Within r2SCAN+U, Ca3Ni3(AsO4)4 [P21/c] is found to have a nearest-neighbour As–O distance of 1.66 Å, a nearest-neighbour Ni–O distance of 1.95 Å and a nearest-neighbour Ca–O distance of 2.28 Å.

Cs3Na2InI6 [C2/m] was studied in r2SCAN+rVV10, where its nearest-neighbour Na–I distance equals 3.23 Å, its nearest-neighbour In–I distance equals 3.45 Å and its nearest-neighbour Cs–I distance equals 3.72 Å.

Within r2SCAN+rVV10, potassium europium tantalum phosphide (K5EuTaP4) [Cc, no. 9] is found to have a nearest-neighbour Ta–P distance of 2.39 Å, a nearest-neighbour Eu–P distance of 3.02 Å and a nearest-neighbour K–P distance of 3.16 Å.

TaAsTe [Immm, no. 71] was studied in DFT-r2SCAN, where its As–As nearest-neighbor distance equals 2.68 Å, its nearest-neighbour Ta–As distance equals 2.70 Å and its nearest-neighbour Ta–Te distance equals 2.92 Å.

manganese iridium silicide (MnIrSi) [P-62m, no. 189] was studied in DFT-r2SCAN, where its nearest-neighbour Ir–Si distance equals 2.39 Å and its nearest-neighbour Mn–Si distance equals 2.60 Å.

Within DFT-r2SCAN, lanthanum nickel silicide (La2NiSi2) [C2/m, no. 12] is found to have a nearest-neighbour Ni–Si distance of 2.40 Å, a nearest-neighbour La–Ni distance of 2.99 Å and a nearest-neighbour La–Si distance of 3.00 Å.

the La-Zn compound LaZn5 [Cmmm, no. 65] was studied in DFT-r2SCAN, where its Zn–Zn nearest-neighbor distance equals 2.49 Å and its nearest-neighbour La–Zn distance equals 3.06 Å.

niobium gallium nitride (Nb2GaN) [P6_3/mmc, no. 194] was studied in DFT-r2SCAN, where its nearest-neighbour Nb–N distance equals 2.20 Å and its nearest-neighbour Nb–Ga distance equals 2.81 Å.

Within r2SCAN+rVV10, Co(BrO4)2·6H2O [P-3m1, no. 164] is found to have a nearest-neighbour H–O distance of 0.97 Å, a nearest-neighbour Br–O distance of 1.62 Å and a nearest-neighbour Co–O distance of 2.07 Å.

Li2SrOsCl8 [P-1] was studied in r2SCAN+rVV10, where its nearest-neighbour Os–Cl distance equals 2.29 Å, its nearest-neighbour Li–Cl distance equals 2.34 Å and its nearest-neighbour Sr–Cl distance equals 2.81 Å.

SrMg9Pd3 [C2/m] was studied in DFT-r2SCAN, where its nearest-neighbour Mg–Pd distance equals 2.76 Å and its nearest-neighbour Sr–Mg distance equals 3.37 Å.

Within DFT-r2SCAN, Na4Nd3TmS8 [R-3m] is found to have a nearest-neighbour Tm–S distance of 2.74 Å, a nearest-neighbour Nd–S distance of 2.83 Å and a nearest-neighbour Na–S distance of 2.92 Å.

the La-Cu-In compound LaCuIn6 [P4/mmm, no. 123] was studied in DFT-r2SCAN, where its In–In nearest-neighbor distance equals 2.68 Å, its nearest-neighbour Cu–In distance equals 2.80 Å and its nearest-neighbour La–In distance equals 3.65 Å.

Li2PtPoO6 [Pnn2] was studied in DFT-r2SCAN, where its nearest-neighbour Li–O distance equals 1.94 Å, its nearest-neighbour Pt–O distance equals 1.98 Å and its nearest-neighbour Po–O distance equals 2.07 Å.

Within DFT-r2SCAN, ScPd6Au [P4/mmm] is found to have a Pd–Pd nearest-neighbor distance of 2.76 Å, a nearest-neighbour Pd–Au distance of 2.78 Å and a nearest-neighbour Sc–Pd distance of 2.78 Å.

Within DFT-r2SCAN, manganese tin sulfide (Mn2SnS4) [Fd-3m, no. 227] is found to have a nearest-neighbour Sn–S distance of 2.44 Å and a nearest-neighbour Mn–S distance of 2.55 Å.

Ir [R-3m, no. 166] was studied in DFT-r2SCAN, where its Ir–Ir nearest-neighbor distance equals 2.71 Å.

calcium silver tin nitride (Ca4AgSnN2) [Amm2, no. 38] was studied in DFT-r2SCAN, where its nearest-neighbour Ca–N distance equals 2.37 Å and its nearest-neighbour Ag–Sn distance equals 2.75 Å.

Within r2SCAN+rVV10, double perovskite Cs2CuSbBr6 is found to have a nearest-neighbour Cu–Br distance of 2.62 Å, a nearest-neighbour Sb–Br distance of 2.81 Å and a nearest-neighbour Cs–Br distance of 3.84 Å.

Within DFT-r2SCAN, Mg3Ag4Al2 [C2/m] is found to have a nearest-neighbour Ag–Al distance of 2.62 Å and a nearest-neighbour Mg–Ag distance of 2.81 Å.

Within DFT-r2SCAN, the Mg-Nb-Ir-Zn compound MgNbIrZn [F-43m, no. 216] is found to have a nearest-neighbour Mg–Ir distance of 2.73 Å, a nearest-neighbour Mg–Zn distance of 2.73 Å and a nearest-neighbour Nb–Ir distance of 2.73 Å.

FrTaN2 [I-42d] was studied in DFT-r2SCAN, where its nearest-neighbour Ta–N distance equals 1.93 Å and its nearest-neighbour Fr–N distance equals 3.63 Å.

Within r2SCAN+rVV10, potassium cerium plutonium sulfide (K2CePuS4) [P2/m, no. 10] is found to have a nearest-neighbour Pu–S distance of 2.83 Å, a nearest-neighbour Ce–S distance of 2.86 Å and a nearest-neighbour K–S distance of 3.19 Å.

Within DFT-r2SCAN, ZnSc6Se3S2 [C2/m, no. 12] is found to have a nearest-neighbour Zn–Sc distance of 2.62 Å, a nearest-neighbour Sc–S distance of 2.63 Å and a nearest-neighbour Sc–Se distance of 2.75 Å.